At the LAK on r²SCAN geometries level, an H atom (neighbours Ga at 1.61 Å (which has 3 O), Ga at 1.75 Å (4 O); nearest O at 2.67 and 2.72 Å) at an O vacancy holding one H (charge +1; as H on metal; the missing O was bonded to 1 In and 2 Ga; nearest metals Ga at 1.8 Å, Ga at 2.0 Å, In at 2.5 Å, In at 3.2 Å and Zn at 3.2 Å) in amorphous InGaZnO4 (cooled at 270 K/ps) (remark: such values missed their lab check, which had only other elements; a learned potential made the glass; includes a lasting rearrangement of the glass) shows a quadrupole coupling C_Q of ²H of 0.091 MHz and a field-gradient asymmetry η of 0.30.

At the ωB97M-V//ωB97X-D3(BJ) level, the gas-phase dissociative ionization e⁻ + MoCl5(NMe3) → MoCl5⁺ + NMe3 + 2 e⁻ (remark: not checked against measurements; far from the other functionals) shows a thermochemical threshold energy at 0 K of 10.36 eV.

According to HSE06 + Boltzmann transport with a constant mean free path, ditantalum silicide [I4/mcm, #140] (r2SCAN-optimized geometry) (remark: the same calculation in r2SCAN missed its lab check) has an apparent carrier density from the size of the mean Hall coefficient at 295 K of 5.77 ×10²² cm⁻³ and a Hall mobility at 295 K per nm of mean free path of 0.655 cm²/(V s).

At the LAK level, CaAl2Ge2 [P-3m1, #164] (r2SCAN-optimized geometry) (remark: its Fermi surface is small, so slight doping could change this greatly) shows a product ρλ of resistivity and mean free path (constant mean free path, along a) of 573 ×10⁻¹⁶ Ω m², a product ρλ of resistivity and mean free path (constant mean free path, along c) of 1490 ×10⁻¹⁶ Ω m² and a product ρλ of resistivity and mean free path (constant mean free path, from the conductivity's mean over directions) of 721 ×10⁻¹⁶ Ω m².

At the ωB97M-V//ωB97X-D3(BJ) level, the gas-phase dissociative ionization e⁻ + ZnMe(iBu) → Zn(iBu)⁺ + CH3 + 2 e⁻ (remark: not checked against measurements) shows a thermochemical threshold energy at 0 K of 9.88 eV.

At the r²SCAN+rVV10 level, a freestanding (100)-oriented Hf0.5Zr0.5O2 thin film 6 cation layers thick, cut from the ferroelectric orthorhombic Pca2_1 phase (polarization along the c axis, alternating Hf/Zr layers, coverage of 2 H2O per 26 Å² on each surface) (remark: not checked against measurements) shows an energy relative to the bulk monoclinic (P21/c) phase and free H2O at 0 K of 24.2 meV per cation and an energy of the crystal that it was cut from relative to the bulk monoclinic (P21/c) phase of 38.7 meV per cation.

At the r²SCAN on r²SCAN+rVV10 geometries level, a C atom (bonded to 3 H and C; one of 3 alike) of intact adsorbed tBuCOOH on Ru(0001)-(2×2) with 0.25 ML of O in hcp sites (0.99 nm⁻² coverage) shows a Bader charge of C (ground state) of -0.01 e and a range of the initial-state C 1s shifts over the like atoms (highest less lowest) of 0.23 eV.

At the HSE06-D3//r²SCAN+rVV10 level, WF6 adsorbed on single-layer MoS2 without a substrate (not dissociated, surface concentration 0.72E14 cm-2) (remark: not checked against measurements) shows an adsorption energy (negative if bound) of -0.44 eV.